DFT results

Within HSE06, a vacant oxygen site in polar orthorhombic hafnia (space group Pca21, No. 29) (on the O site with 4 Hf neighbours at a mean 2.18 Å, net spin 1 μB at charge +1 and 0 μB at charge 0, in a metastable form at charge +1) (remark: such energies were too low in their lab check) is found to have a vertical photoluminescence energy for electron capture at charge +1 of 1.22 eV, an optical ionization energy (vertical) for electron detrapping from charge 0 of 3.28 eV, an Eem^vert (h⁺ capture, initial q = 0) of 2.81 eV and an optical ionization energy (vertical) for hole detrapping from charge +1 of 4.87 eV.